DFT results

DFT-PBE run on Hf2TaNbC4 (P2/m), neutral Ta antisite on the Nb site, 32-atom supercell, elemental reference states finished: formation energy = -0.16 eV
r2SCAN+SOC run on Sn2MoWO10 (Pm) finished: hole mass (harmonic mean over directions) = 4.759 m_e